First-principles data

formula; case; method; remark; transition level above valence band of amorphous InGaZnO4 (+4/+2) [eV]
N_O with added F near the a-Al2O3/a-InGaZnO4 interface; depth in a-InGaZnO4 = 6.5 Å, relative to interface 1; HSE06; "one site in one model; the glass itself may hold the carrier; includes a wider rearrangement of the stack; an unsure charge correction; its depth differs with its charge; this method missed its lab check"; 2.01